HSE06 (partly with r2SCAN force constants) + T-matrix and Boltzmann transport predicts that a Se_C center in 4H-CSi (4H, hexagonal carbon site, +2 charge state, electron-phonon scattering neglected, isotropic average) (remark: the same calculation in r2SCAN missed its lab check on dopants that give free carriers; the defect's scattering is probably a little low) has a 300 K lattice thermal conductivity at a defect density of 1E17 cm-3 of 468 W/m·K, a phonon thermal conductivity at 300 K and a defect density of 1 × 10¹⁸ cm⁻³ of 444 W/m·K, a phonon thermal conductivity at 300 K and a defect density of 1 × 10¹⁹ cm⁻³ of 347 W/m·K and a phononic thermal conductivity at 300 K with 1 × 10²⁰ defects per cubic centimeter of 185 W/m·K. PBEsol (partly with r2SCAN force constants) + T-matrix and Boltzmann transport gives a Ta_Ga center in wurtzite GaN (direction-averaged, q = +2, n_def = 1e20 cm⁻³, carrier-phonon scattering not included) (remark: the same calculation in r2SCAN missed its lab check on dopants that give free carriers; the defect's scattering is probably a little low; from a small supercell, whose images affect the defect strongly) a kL (T = 300 K, boundary scattering length 20 nm) of 15.2 W/m·K, a kL (T = 300 K, boundary scattering length 100 nm) of 31.0 W/m·K and a kL (T = 300 K, boundary scattering length 1000 nm) of 53.8 W/m·K. PBEsol (partly with r2SCAN force constants) + T-matrix and Boltzmann transport gives a Se_P center in cubic InP [F-43m, cubic] ([defect] = 1×10²⁰ cm⁻³, q = +1, ignoring scattering from mobile carriers) (remark: the same calculation in r2SCAN missed its lab check on dopants that give free carriers; the defect's scattering is probably a little low) a κL (300 K, defect IFC perturbation only) of 34.6 W/m·K. HSE06 (partly with r2SCAN force constants) + T-matrix and Boltzmann transport gives interstitial B in wurtzite AlN [P63mc] (charge +1, no free-carrier scattering, 1e20 defects/cm³, averaged over directions) (remark: the same calculation in r2SCAN missed its lab check on dopants that give free carriers; the defect's scattering is probably a little low) a κL (300 K, massless defect, IFC perturbation only) of 172 W/m·K. PBEsol (partly with r2SCAN force constants) + T-matrix and Boltzmann transport predicts that Li on Hf's site in monoclinic HfO2 [P21/c] (charge -3, no free-carrier scattering, 1e20 defects/cm³, averaged over directions) (remark: the same calculation in r2SCAN missed its lab check on dopants that give free carriers; the defect's scattering is probably a little low; the host's anharmonic force constants fit less well than usual; rough, as an atom is too loosely held to be harmonic) has a κL (300 K, defect IFC perturbation only) of 8.18 W/m·K. PBEsol (partly with r2SCAN force constants) + T-matrix and Boltzmann transport predicts that a S_O center in GaInO4Zn [R3m, rhombohedral] (ordered structure, O site coordinated by 1 Ga and 3 Zn, neutral charge state, directionally averaged) (remark: the same calculation in r2SCAN missed its lab check; the real, disordered material conducts heat much less well) has a 300 K lattice thermal conductivity at a defect density of 1E17 cm-3 of 23.2 W/m·K, a phonon thermal conductivity at 300 K and a defect density of 1 × 10¹⁸ cm⁻³ of 23.2 W/m·K, a phonon thermal conductivity at 300 K and a defect density of 1 × 10¹⁹ cm⁻³ of 22.8 W/m·K, a phononic thermal conductivity at 300 K with 1 × 10²⁰ defects per cubic centimeter of 20.3 W/m·K and a κL at 300 K with 1 × 10²¹ defects/cm³ of 14.4 W/m·K. HSE06 (partly with r2SCAN force constants) + T-matrix and Boltzmann transport predicts that interstitial Ni in zinc-blende AlAs [F-43m] (neutral, 1e20 defects/cm³) (remark: the same calculation in r2SCAN missed its lab check; rough, as an atom is too loosely held to be harmonic) has a kL (T = 300 K, boundary scattering length 20 nm) of 7.04 W/m·K, a kL (T = 300 K, boundary scattering length 100 nm) of 14.3 W/m·K and a kL (T = 300 K, boundary scattering length 1000 nm) of 24.8 W/m·K. HSE06 (partly with r2SCAN force constants) + T-matrix and Boltzmann transport predicts that Mg on Ga's site in zinc-blende GaAs [F-43m] (charge -1, no free-carrier scattering, 1e20 defects/cm³) (remark: the same calculation in r2SCAN missed its lab check on dopants that give free carriers; the defect's scattering is probably a little low) has a kL (T = 300 K, boundary scattering length 20 nm) of 6.47 W/m·K, a kL (T = 300 K, boundary scattering length 100 nm) of 13.5 W/m·K and a kL (T = 300 K, boundary scattering length 1000 nm) of 24.0 W/m·K. HSE06 (partly with r2SCAN force constants) + T-matrix and Boltzmann transport gives P on As's site in cubic BAs [F-43m] (neutral, 1e20 defects/cm³) (remark: the same calculation in r2SCAN missed its lab check) a kL (T = 300 K, boundary scattering length 20 nm) of 21.0 W/m·K, a kL (T = 300 K, boundary scattering length 100 nm) of 65.4 W/m·K and a kL (T = 300 K, boundary scattering length 1000 nm) of 167 W/m·K. PBEsol (partly with r2SCAN force constants) + T-matrix and Boltzmann transport predicts that an Ag_i center in diamond cubic Si [Fd-3m, cubic] (defects of charge +1, ignoring scattering from mobile carriers) (remark: the same calculation in r2SCAN missed its lab check on dopants that give free carriers) has a 300 K lattice thermal conductivity at a defect density of 1E17 cm-3 of 130 W/m·K, a phonon thermal conductivity at 300 K and a defect density of 1 × 10¹⁸ cm⁻³ of 123 W/m·K, a phonon thermal conductivity at 300 K and a defect density of 1 × 10¹⁹ cm⁻³ of 100 W/m·K and a phononic thermal conductivity at 300 K with 1 × 10²⁰ defects per cubic centimeter of 53.3 W/m·K. r2SCAN + T-matrix and Boltzmann transport gives a B_N center in β-N4Si3 (B relaxed away from the 2c N site (site on the triad axis), neutral charge state, 1E20 defects/cc, mean over directions) (remark: this method missed its lab check; this method makes the pure crystal's conductivity far too high) a lattice thermal conductivity at 300 K with defect scattering from the mass difference only of 202 W/m·K and a κL (300 K, defect IFC perturbation only) of 131 W/m·K. r2SCAN + T-matrix and Boltzmann transport gives a C_Si center in zinc-blende GeSi (ordered approximant, 1×10²⁶ neutral defects/m³) (remark: this method missed its lab check; the real, disordered material conducts heat much less well) a kL (T = 300 K, boundary scattering length 20 nm) of 8.61 W/m·K, a kL (T = 300 K, boundary scattering length 100 nm) of 20.4 W/m·K and a kL (T = 300 K, boundary scattering length 1000 nm) of 47.6 W/m·K.